First-principles data

Ti2Nb2C3N (R-3m), point defect Mn_Ti, substitution level 1/8 / PBEsol / near-Fermi-level density of states (DOS, window half-width ≈ 0.4 eV) 0.351 states/eV per atom
Ge2As2Te5 (P-3m1) / r2SCAN+rVV10 / a-axis length 4.112 Å / c lattice constant 16.93 Å [experimental value: a = 4.084, c = 17.01 Å (trigonal)]
Sc2ZrCoCu2Al3 (Amm2) / PET-OMat-S (machine-learned potential) / lowest zone-center optical phonon frequency (negative if imaginary) 129.8 cm^-1
NpAl4 (Imma), (100) surface, 6.6 Å film / SOGGA (remark: not the ground state; doubtful: it includes the strain energy of another functional's geometry) / γ_surf 1.68 J m-2
CdHgZn4S6 (P3m1), neutral point defect H_i, 36-atom host supercell / HSE06 / computed largest eigenvalue gap in the neighborhood of the Fermi level 1.312 eV / computed E_LUMO − E_HOMO 0.000 eV
BaMgIn3Ga (P3m1) / PBEsol / near-Fermi-level density of states (DOS, window half-width ≈ 0.4 eV) 0.501 states/eV per atom / excess enthalpy over a mechanical mixture of P6/mmm BaMgGa4 and P6/mmm BaMgIn4 15.89 meV per atom
Li2O (Pnma) / HSE06 / a-axis length 5.044 Å / b-axis lattice constant 3.086 Å / c lattice constant 5.812 Å / crystallographic density D_x 2.194 g/cm³ / mean distance to the closest neighbouring atom 1.935 Å / minimum distance between any two atoms 1.934 Å [experimental value: Li2O (Fm-3m): density = 2010 kg/m³ (298 K, theoretical density)]
RuB (P-6m2), Li substituting for Ru, 1 in 18 / r²SCAN / near-Fermi-level density of states (DOS, window half-width ≈ 0.4 eV) 0.300 states/eV per atom
InAl2NAs2 (P3m1), (11-20) surface, slab thickness = 7.7 Å / PBEsol / computed direct gap E_g,dir 0.923 eV
Fe4Co6Ni5Pd (P1) / EAM (force field) / V/N 11.4 Å³ per atom
Pt4Ni5 (I4/mmm) / SevenNet-0 (machine-learned potential) / formation energy per atom 0.03 eV/atom
AuGaS2 (R-3m) / optB88-vdW / computed direct gap E_g,dir 1.214 eV